Computed values

According to GGA-PBEsol, the intermetallic Ca$_2$HgSn (110) surface (Fm$\bar{3}$m) (8.0 Å slab) has a γ$_{surf}$ of 0.71 J/m2.
According to GGA-PBEsol, Bi substituting for Si (BiSi) in Sn$_6$SiO$_8$ (F$\bar{4}$3m) (1-in-4 replacement) (remark: doubtful: the moment doesn't fit the electron count, so bands are partly filled on this k-mesh) has a total magnetic moment per cell of 0.898 μ_B and a largest atomic spin magnetic moment of 0.013 μ_B.
According to r2SCAN+D3(BJ), vanadium substituting for Ta in tantalum tungsten sulfide (TaWS$_4$) (Pmmn) (1-in-4 replacement) has a substitution energy of 0.70 eV.
At the HSE level, the (001) surface of rock-salt YSb (Fm-3m) (18.4 Å film) shows a DOS near E$_F$ (about ±0.2 eV) of 0.053 states/eV per atom.
According to HISS, a (001) film of intermetallic IrPt (thickness ~8 Å, Ni replacing the outermost Ir atoms) has a calculated band gap of 0.00 eV.
According to PET-OMat-S (machine-learned potential), In$_3$ZnCo$_4$Ir$_4$Hf$_4$ (P$\bar{4}$3m) has a modulus of rigidity (Hill average) of 58.25 GPa, a Young's modulus (Voigt–Reuss–Hill average) of 156.9 GPa, a highest phonon frequency at q = 0 for the cell used in the calculation of 201.0 cm^-1, a mixing energy relative to HfIrCoIn and HfIrCoZn in the F$\bar{4}$3m structure of 5.820 meV atom⁻¹, a Voigt-Reuss-Hill Poisson ratio ν$_{VRH}$ of 0.347 and a polycrystalline P-wave velocity of 4.249 km s⁻¹.
At the GGA-PBEsol level, Ga$_3$AlP$_4$S$_{12}$Se$_4$ (P1) shows an electron effective mass of 0.76 m_e.
According to rVV10, a sheet of SrTl2O2 (R-3m) (3 layers) has an E$_{vac}$ − E$_{CBM}$ of 3.29 eV.
According to HSE, a neutral O vacancy (next to 4 La) in La6TaO12 (R-3) (38-atom cell, from the pure elements) (remark: doubtful: it includes the strain energy of another functional's geometry) has a formation energy E$_f$ of -2.00 eV.
At the r2SCAN+SOC level, Pb substituting for Mg (PbMg) in intermetallic Mg$_2$Sc$_2$Au$_3$Zn (P$\bar{4}$m2) (1-in-8 replacement) (remark: doubtful: it includes the strain energy of another functional's geometry) shows a substitution energy of 1.01 eV.
According to GGA-PBEsol, Mg2Zn4Se3Te3 (Cm) has a calculated maximum gap around the Fermi energy of 1.199 eV and a calculated energy gap between occupied and unoccupied states of 1.199 eV.
According to LDA, Ta substituting for Zr in BaZrO3 (Imma) (1 in 8) (remark: doubtful) has a total magnetic moment per cell of 0.002 μ_B and a largest atomic spin magnetic moment of 0.000 μ_B.
According to MS0, Al substituting for Si (AlSi) in yttrium platinum silicide (YPt$_2$Si) (Pnma) (1-in-8 replacement) has a DOS near E$_F$ (about ±0.4 eV) of 0.362 states/eV per atom.
At the PET-OMat-S (machine-learned potential) level, a neutral Au-on-Ag antisite in Mg2AuAg (P4/mmm) (32-atom cell, from the pure elements) shows a formation energy E$_f$ of -0.73 eV.
According to r²SCAN, La substituting for Ba in Ba3Pt4Sn4 (I-42m) (1 in 9) has a DOS near E$_F$ (about ±0.4 eV) of 0.584 states/eV per atom.
At the HSE12s level, Au substituting for Co in TaCoCuAl (P4mm) (1 in 8) shows a DOS near E$_F$ (about ±0.4 eV) of 0.407 states/eV per atom.
At the r²SCAN level, intermetallic Ba$_2$Pt$_3$AgSn$_4$ (P$\bar{4}$m2) shows a DOS near E$_F$ (about ±0.4 eV) of 0.479 states/eV per atom.
According to HSE, the (10-10) surface of Sc4PdNi3 (R-3m) (6.5 Å film) has a calculated band gap of 0.00 eV.
According to GGA-PBEsol, the intermetallic Co$_5$CuGa$_4$ (110) surface (P4/mmm) (4.0 Å slab) has a DOS near E$_F$ (about ±0.2 eV) of 1.294 states/eV per atom, a spin polarization around the Fermi energy of -63.22 % and a largest atomic spin magnetic moment of 1.438 μ_B.
At the r²SCAN level, the intermetallic Ni$_3$Au$_2$CuSn$_6$ (10$\bar{1}$0) surface (P$\bar{3}$1m) (6.1 Å slab) shows a γ$_{surf}$ of 1.01 J/m2.
At the r2SCAN+rVV10 level, Co substituting for Ge (CoGe) in hexagonal GST-147 (1-in-4 replacement) (remark: doubtful: the moment doesn't fit the electron count, so bands are partly filled on this k-mesh) shows a total magnetic moment per cell of 2.715 μ_B and a largest atomic spin magnetic moment of 1.998 μ_B.
At the r²SCAN level, a neutral B interstitial (B$_{\mathrm{i}}$) in palladium boride (Pd$_6$B) (C2/c) (supercell of 42 atoms) (remark: doubtful) shows a DOS near E$_F$ (about ±0.4 eV) of 0.648 states/eV per atom.
At the PBEsol+DMFT level, Zr substituting for Lu (ZrLu) in lutetium molybdenum oxide (LuMoO$_4$) (C2/c) (1-in-4 replacement) shows a long-time d-shell moment in the paramagnet (maximum over sites) of 1.586 μ_B and a largest instantaneous d-shell magnetic moment of 2.047 μ_B.
According to GGA-PBEsol, intermetallic AgFeRh$_4$Al$_2$ (P4/mmm) has a DOS near E$_F$ (about ±0.4 eV) of 0.603 states/eV per atom, a spin polarization around the Fermi energy of -2.48 % and a largest atomic spin magnetic moment of 3.193 μ_B.